MgCd2Te3 (space group Cc) | HSE06 | calculated band gap E_g 2.1 eV
orthorhombic BaCuScSe3 (space group Cmcm) | r2SCAN+rVV10 | acceptor ionisation energy in the hydrogen-like model 33.4 meV | hydrogenic acceptor radius 12.0 Å | hydrogenic donor binding energy 41.2 meV | orbit radius of a donor electron in the hydrogenic model 9.9 Å | static dielectric constant for point-charge screening 17.7
monoclinic MgSi16O32 (space group P2/m) | r²SCAN | volumetric mass density 1.98 g/cm^3 | signed distance to the hull of all other phases (positive above) 87 meV/atom | cohesive energy per atom 6.32 eV per atom
monoclinic CaSn3S4 (space group Pm) | a fit to the RPA's screening (on r2SCAN's bands) | inverse range of the dielectric screening 1.22 Å⁻¹
Pt4Te3Cl4 (space group P-1) | HSE06+D3 | calculated band gap E_g 1.1 eV
(100)-oriented cubic HgAl2O4 surface (space group Fd-3m) | r²SCAN | surface energy γ 0.9 J/m^2
(102)-oriented orthorhombic Cu3SiO4 surface (space group Cccm) | r2SCAN+U+rVV10 | WF 6.1 eV
(0001)-oriented MAX-phase Hf2AlC surface | r²SCAN | ΔE_H* (r2SCAN) -1.61 eV